Simulation summary

An In atom (bonded to 6 O at 2.05 to 2.56 Å) in amorphous InGaZnO₄ cooled from the melt at 3 K/ps (non-defective cell, melt-quench realization 3) was studied in r²SCAN (remark: such values missed their lab check, which had only other elements; a learned potential made the glass), where its nuclear quadrupole interaction constant C_Q(¹¹⁵In) equals -382 MHz and its asymmetry η_Q of the quadrupole coupling tensor equals 0.73.